Simulation summary

With Boltzmann equation in r2SCAN, we obtain for HgCdSeS (I212121) (temperature: 300) a Tr(κL)/3 (r2SCAN, T = 300 K) of 0.785 W m-1 K-1, a smallest principal value of the lattice thermal conductivity tensor at 300 K from the Boltzmann transport equation with r²SCAN of 0.54 W m-1 K-1, a max-to-min anisotropy ratio of the phonon thermal conductivity at 300 K from r²SCAN BTE calculations of 1.68, a r2SCAN BTE mode-averaged phonon linewidth normalized by frequency at 300 K of 4.09 % and an off-diagonal fraction κOD/κL at 300 K (BTE, r2SCAN) of 12.65 %.

Calculations on Cu2MgIn2S5 (copper magnesium indium sulfide) (C2221) (temperature: 300) with Boltzmann equation in r2SCAN yield a Tr(κL)/3 (r2SCAN, T = 300 K) of 5.9 W m-1 K-1, a smallest principal value of the lattice thermal conductivity tensor at 300 K from the Boltzmann transport equation with r²SCAN of 5.27 W m-1 K-1, a max-to-min anisotropy ratio of the phonon thermal conductivity at 300 K from r²SCAN BTE calculations of 1.20, a r2SCAN BTE mode-averaged phonon linewidth normalized by frequency at 300 K of 2.25 % and an off-diagonal fraction κOD/κL at 300 K (BTE, r2SCAN) of 3.59 %.